Calculated properties

the (1 0 0) HfWO4 surface (space group P4/nmm) (slab thickness = 5.3 Å) was studied in PET-OMat-S (machine-learned potential) (remark: doubtful: the cells may differ in a second way, such as a distortion that only some of them made, so their differences needn't come from the stated change), where its surface energy equals 1.72 J/m2.